Simulation summary

Crystal	Symmetry	System	Functional	Remark	Result	experimental value
MoWSn2Se8	P3m1	+2.25% shear strain between [0001] and [1-100]	LDA	-	DOS within ~0.4 eV of E_F 0.296 states/eV per atom	-
NiFe2B3	R32	on the lattice of Fe2RuB3	HISS	-	total magnetic moment per atom 0.68 μ_B/atom	-
SnNi2La2SiC2	P4mm	-	PBEsol	-	incompressibility 117 GPa	-
Li3N	P6/mmm	+1.2% biaxial strain in the (0001) plane	PET-OMat-S (machine-learned potential)	-	energy relative to the unstrained structure 1.505 meV atom⁻¹; avg. in-plane stress (+ = tension) 1.784 GPa	-
Cu2NbMg	Fm-3m	-	PET-OMat-S (machine-learned potential)	without LO-TO splitting	highest optical phonon frequency at Γ 287 cm-1	-
GaNaTe2	P-4m2	-1% biaxial strain in the (001) plane	PBEsol	-	computed E_g 0.28 eV	-
Ni2SSe	I-4m2	-	PET-OMat-S (machine-learned potential)	-	incompressibility 92 GPa	-
PtPdFe4B4	P4/m	spins ferromagnetic	PBEsol	-	mean atomic volume 9.4 A^3/atom	-
Cu2Ge	P-62m	-	WC	doubtful: it includes the strain energy of another functional's geometry	ΔE (vs. Fm-3m phase) -12.20 meV atom⁻¹	-
Au3CuHf4Ge8	I-42m	-	r2SCAN	-	mean atomic volume 17.4 A^3/atom	-
Mn2CaO3	Cmmm	-	BEEF-vdW	doubtful: it includes the strain energy of another functional's geometry	ΔH_f -1.93 eV/atom	-
AgCo8	I4/mmm	-	LDA	-	total magnetic moment per atom 1.38 μ_B/atom	-
Au5Ni4	I4/mmm	-	LDA	doubtful	degree of spin polarisation around E_F -28.70 %	-
GaPd6Mg	P4/mmm	-	HSE06	without LO-TO splitting	highest optical phonon frequency at Γ 248 cm-1	-
Cu3Ni2Ru	Pm	+2% biaxial strain in the (010) plane, other dimensions held	r2SCAN	-	avg. NN distance r_NN 2.516 Å; shortest bond length from Ni to its first coordination sphere 2.497 Å; maximum distance from Ni to its first-shell neighbors 2.626 Å	-
Bi2Ca2Sr2Se	I4/mmm	-	PBEsol	-	median of the optical transition energies 2.483 eV; directionally averaged hole effective mass (harmonic mean) 0.132 m₀	-
Fe2NbZr3	P4/mmm	-	SevenNet-0 (machine-learned potential)	without LO-TO splitting	highest optical phonon frequency at Γ 202 cm-1	-
Nb5Se3S	Cm	-	optPBE-vdW	-	mean atomic volume 18.8 A^3/atom	-
ScHOSe	P21/m	-	r2SCAN	-	density 4.066 g cm⁻³; avg. NN distance r_NN 1.699 Å; lattice parameter a 5.449 Å; b 3.756 Å; c 6.150 Å; cell angle beta (conventional cell) 113.8 degrees	-
Hg2Mg2S3Se	R-3m	-	PBEsol	-	DOS within ~0.2 eV of E_F 0.214 states/eV per atom	-
Nb4Mo2Co7	R3m	+3.6% biaxial strain in the (0001) plane	PBEsol	-	strain perpendicular to the (0001) plane -2.336 %	-
magnesium metasilicate post-perovskite	Cmcm	at 4.5 GPa	LC-ωPBE	-	strong optical absorption onset E_onset at 10 μm⁻¹ 14.08 eV; reflectivity R(λ = 589 nm) 4.531 %; RI at 589 nm 1.541; extinction coefficient κ (λ = 589 nm) 0.000; RI at 193 nm 1.579; extinction coefficient κ (λ = 193 nm) 0.000	MgSiO3 (enstatite) at ambient pressure: refractive index = 1.65 (approximate average index)
C2Cl3N	P21/c	at 1.5 GPa	LDA	-	directionally averaged hole effective mass (harmonic mean) 2.931 m₀	-
Sn4InNi2Au	P-3m1	-	PBEsol	without LO-TO splitting	highest optical phonon frequency at Γ 214 cm-1	-
MgPbSe2	Amm2	on the lattice of PbCdSe2	evGW0@r2SCAN	-	computed E_g 1.31 eV	-
Sn2NiCu3Au2	Amm2	-	HSE12+SOC	-	computed E_g 0.00 eV	-
hafnia	Fm-3m	on the lattice of AmO2	r2SCAN	-	computed E_g 3.76 eV	unstrained HfO2 (monoclinic, P21/c): band gap = 5.7 eV
Al3Ru2Nb	P4/mmm	-	r2SCAN	-	computed E_g 0.00 eV	-
Sr4Li3AgTe4F4	I-42m	-2% uniaxial strain along [110]	PBEsol	-	mean atomic volume 21.3 A^3/atom	-
Hf2Sn2S7Se	P3m1	-	r2SCAN+D3(BJ)	-	lattice parameter a 3.664 Å; c 23.84 Å; density 5.379 g cm⁻³; avg. NN distance r_NN 2.568 Å	-
MnMoTa2	Fm-3m	-	MACE-MPA-0 (machine-learned potential)	-	polycrystalline shear modulus in the Voigt-Reuss-Hill approximation 99.54 GPa; Hill Young's modulus E_H 265.6 GPa; elastic tensor component C11 447.4 GPa; elastic tensor component C12 176.8 GPa; elastic tensor component C44 80.91 GPa; ν_H 0.334	-
Pt9Fe7	I4/mmm	-	r2SCAN	not the ground state	DOS within ~0.4 eV of E_F 0.926 states/eV per atom; degree of spin polarisation around E_F -14.05 %; maximum local spin moment 3.407 Bohr magnetons	-